DFT results

- Ge5STe4 (Imm2, #44): MACE-MPA-0 (machine-learned potential) lowest optical-branch frequency at the BZ center (negative for an imaginary mode) -53.21 cm^-1